Calculated properties

Calculations on an In atom (neighbours O at 2.01, 2.02, 2.11 and 2.12 Å; nearest metal Ga at 3.24 Å; 2.64 Å from the defect) at interstitial H (charge +1; as a hydroxyl; nearest metals Zn at 2.4 Å, In at 2.6 Å, In at 2.9 Å, In at 3.1 Å and Ga at 3.2 Å) in a-InGaZnO$_{4}$ at a low density of 5.24 g/cm³ with HSE06 on r²SCAN geometries (remark: such values missed their lab check, which had only other elements; a learned potential made the glass; the sign means little, as η is near 1) yield a quadrupole coupling C_Q of ¹¹⁵In of 271 MHz and a field-gradient asymmetry η of 0.99.

With optB88-vdW//r²SCAN+rVV10, we obtain for the reaction O-H* + Mo(NtBu)2(NMe2)2 → O-Mo(NtBu)2(NMe2)* + HNMe2 (Mo(NtBu)2(NMe2)2 = bis(tert-butylimido)bis(dimethylamido)molybdenum) on amorphous SiO$_{2}$ film surface with an areal OH density of 4.1/nm² (surface cell area 1.45 nm²) (remark: not checked against measurements; one patch of a glass that a learned potential made; the slab has a lower form) a reaction energy (from the separated reactants to the adsorbed products) of -2.38 eV, a reaction energy (from the separated reactants to the separated products) of -1.65 eV and a desorption energy of the gaseous product of 0.73 eV.

Calculations on the reaction [C2H3O2]* + Ru(chd)(CO)3 → [C2H3O2]Ru(chd)(CO)2* + CO (Ru(chd)(CO)3 = tricarbonyl(1,3-cyclohexadiene)ruthenium) at a full inhibitor layer of acetic acid (bound by AcOH → C2H3O2* + ½ H2; 7.6 per nm²) on clean Ru(0001) (surface cell area 1.57 nm²) with r²SCAN+rVV10 (remark: an unconfirmed saddle) yield a Bader charge of the reacting O atom at the transition state of -1.25 e, a Bader charge of the reacting Ru atom at the transition state of 0.84 e and a Bader charge of the reacting C atom at the transition state of 1.14 e.

With HSE06 on r²SCAN+rVV10 geometries, we obtain for a free-standing (100) slab of monoclinic (P21/c) HfO$_{2}$ with 6 cation layers (surface loading of 4 H$_{2}$O for every 27 Å² of each face) (remark: not checked against measurements; some molecules are loosely bound and turn easily; sensitive to the arrangement of H; the k-mesh can miss a band edge) an electron affinity (from the bulk band edge, mean of both faces) of 2.88 eV.

Calculations on Mo (Im-3m) with RPBE on rescaled r²SCAN geometries (remark: not checked against measurements) yield a bulk ballistic conductance per area at 300 K (along [1-21]) of 1.21 ×10¹⁵ S/m².

Calculations on Ge-site Al at the (111) ESF in Ge (Fd-3m) (q = -1) with r²SCAN (VASP) (remark: not checked against measurements) yield a segregation energy (on the site nearest the fault plane, negative if bound) of 0.005 eV and a segregation energy (on the lowest site near the fault, negative if bound) of 0.004 eV.